Calculated properties

At the HSE06 hybrid DFT level, neutral antisite As on the Ga sublattice (As$_{Ga}$) (site 4 of 4) in InGa$_4$NAs$_4$ (Cm, #8) (calculated in a cell of 30 atoms) (remark: doubtful: the k-mesh, or the interpolation on it, may be too coarse) shows a net spin magnetisation per cell of 0.000 Bohr magnetons and a maximum local spin moment of 0.000 Bohr magnetons.
At the HSE03 level, a neutral Cr-on-Ti antisite (site 4 of 4) in Ti4Cr2C3N3 (P3m1) (48-atom cell) shows a net spin magnetisation per cell of 23.86 Bohr magnetons and a maximum local spin moment of 2.621 Bohr magnetons.
According to r2SCAN+D3(BJ)-ATM, Cs$_8$SeCl$_5$Br$_2$ (C2/m, #12) (close dopant pair) has a net spin magnetisation per cell of 2 Bohr magnetons and a maximum local spin moment of 0.879 Bohr magnetons.
At the DFT-LDA level, Cd at the Al position (Cd$_{Al}$) in LuAP (LuAlO$_3$) (Imma, #74) (substituted fraction x = 1/8) (remark: doubtful: the moment doesn't fit the electron count, so bands are partly filled on this k-mesh) shows a net spin magnetisation per cell of 0.898 Bohr magnetons and a maximum local spin moment of 0.113 Bohr magnetons.
At the SOGGA level, Sb at the S position (Sb$_{S}$) in potassium dithiomolybdate (K$_2$MoO$_2$S$_2$) (C2/c, #15) (substituted fraction x = 1/8) (remark: doubtful: the moment doesn't fit the electron count, so bands are partly filled on this k-mesh) shows a net spin magnetisation per cell of 0.500 Bohr magnetons and a maximum local spin moment of 0.103 Bohr magnetons.
According to r2SCAN meta-GGA, a magnesium-on-aluminum substitution in ordered In$_{0.25}$Ga$_{0.25}$Al$_{0.5}$N (I-42m) (substitution level 1/8) has a net spin magnetisation per cell of 0.940 Bohr magnetons and a maximum local spin moment of 0.133 Bohr magnetons.
At the TM level, Hg at the Ga position (Hg$_{Ga}$) (site 2 of 4) in Ga$_4$Al$_4$TeSe$_7$ (P3m1, #156) (substituted fraction x = 1/16) (remark: doubtful: the moment doesn't fit the electron count, so bands are partly filled on this k-mesh) shows a net spin magnetisation per cell of 0.771 Bohr magnetons and a maximum local spin moment of 0.045 Bohr magnetons.
At the DFT-LDA level, Cd at the Ti position (Cd$_{Ti}$) in barium titanate (BaTiO$_3$) (Amm2, #38) (25% Cd substitution) (remark: doubtful) shows a net spin magnetisation per cell of 0.077 Bohr magnetons.